Simulation summary

We ran DFT-PBEsol on Mn_Al at the Σ3 (112)[1-10] STGB in L1₂ Al<sub>3</sub>Sc (0.61 solute atoms per nm²) and found that its manganese solute magnetic moment is 3.33 Bohr magnetons.
When manganese at the Σ11 [1-10](113) symmetrical tilt grain boundary in body-centered cubic molybdenum (substituting for Mo, 3.04 solute atoms per nm²) is calculated with DFT (LDA) (remark: the functionals differ on the solute's moment), the manganese solute magnetic moment is 0.00 Bohr magnetons.